crystal	space group	case	method	remark	quadrupole coupling eQVzz/h of ²⁷Al [MHz]	net spin on the atom (in its Voronoi cell) [electrons]
wurtzite AlN	P6₃mc	Sn replacing Al, charge 0, spin 1/2, about Cs symmetry, nucleus: Al with 4 N at 1.88 to 1.89 Å, 3.06 Å from the atom with the most spin, mean of 2 alike	PBEsol on HSE06 geometries	this charge is never the stable one	-2.02	0.003